Calculated properties

Calculations on the Ru interstitial in GeAsSe (Pnna) with r2SCAN+rVV10 (remark: the guest may have taken a host atom's site) yield a shortest Ru–Ge bond length, q = -2 of 2.32 Å.